Computed values

The (001) face of monoclinic Rh2SrAs2 in P2_1/c (t_film = 16.7 Å) was studied in r2SCAN, where its mean distance to the nearest neighbour equals 2.543 Å, its distance between the film's outermost nuclei equals 15.51 Å and its shortest distance between two atoms equals 2.315 Å. Within HSE06, the (11-20) face of hexagonal Ca2NCl (calcium nitride chloride) in P6_3/mmc (t_film = 9.0 Å) is found to have a mean distance to the nearest neighbour of 2.429 Å, a distance between the film's outermost nuclei of 8.296 Å and a shortest distance between two atoms of 2.217 Å. The (100) face of tetragonal AlCu2LaMg in I-4m2 (t_film = 8.3 Å) was studied in r2SCAN, where its mean distance to the nearest neighbour equals 2.610 Å, its distance between the film's outermost nuclei equals 6.389 Å and its shortest distance between two atoms equals 2.430 Å. The (010) surface of Zn2Ga3Al3 in Immm (9.9 Å film) was studied in r2SCAN, where its mean distance to the nearest neighbour equals 2.800 Å, its distance between the film's outermost nuclei equals 8.412 Å and its shortest distance between two atoms equals 2.769 Å. The (0001) face of rhombohedral dysprosium oxide fluoride (t_film = 12.6 Å) was studied in PBEsol, where its mean distance to the nearest neighbour equals 2.299 Å, its distance between the film's outermost nuclei equals 10.86 Å and its shortest distance between two atoms equals 2.250 Å. Within PBEsol, a (001)-cut slab of NiScMg (ca. 8 Å thick, in the ordered crystal's own setting, outermost Mg sites occupied by Zn) is found to have a mean distance to the nearest neighbour of 2.513 Å, a height between the outermost atoms of 5.588 Å and a distance from a replaced site to the nearest atom of the rest of the film of 2.458 Å. Within r2SCAN, the (110) face of tetragonal Pd2YMg in P4/mmm (t_film = 4.8 Å) is found to have a mean distance to the nearest neighbour of 2.677 Å, a distance between the film's outermost nuclei of 2.634 Å and a shortest distance between two atoms of 2.626 Å. Within r2SCAN, the (11-20) surface of In5N3P2 in R3m (3.7 Å film) is found to have a mean distance to the nearest neighbour of 2.187 Å, a distance between the film's outermost nuclei of 3.129 Å and a shortest distance between two atoms of 2.045 Å.